DFT results

crystal; space group; system; theory; calculated band gap [eV]
IrRh₄Al₅; P4/mmm, no. 123; -; HSE03; 0.00
AuCu5; P-62m; (10-10) surface, 15.6 Å film; DFT-HSE06; 0.00
(100) Ca₂SnTe₃ surface; Immm, no. 71; film thickness 8.9 Å; DFT-HSE06; 1.27
VCoNi₂; P4/mmm, no. 123; -; DFT-PBEsol; 0.00
Ba3RaTe4; Pm-3m; -; HSEsol+SOC; 1.89
AlSCl; P3m1; sheet, 3 layers; HSE06+D3; 1.80
Tc₂P₃; -; (100) surface slab, around 10 Å in thickness; HSE12; 0.00
K₂AgAuZrTe₄; C222, no. 21; -; RS-DDH; 2.14
(11-20) Au₂InSn surface; R3m, no. 160; film thickness 4.0 Å; DFT-HSE06; 0.00
Cd₂ZnS₂Te; Imm2, no. 44; -; sX-LDA; 0.99
GaAl₃P₂As₂; P3m1, no. 156; -; DFT-r2SCAN; 1.71
(100) Ra₂TeF₂ surface; I4/mmm, no. 139; film thickness 8.9 Å; HSEsol; 1.20